DFT results

Fe2(SO4)3 (P21/c), transition: Curie; HSE06 fit to orders; mean-field Curie temperature by the fit to orders in HSE06 38 K; Curie-Weiss temperature by the fit to orders in HSE06 -61 K; magnon bandwidth by the fit to orders in HSE06 5 meV; vs measured: Curie-Weiss temperature -82 K (monoclinic)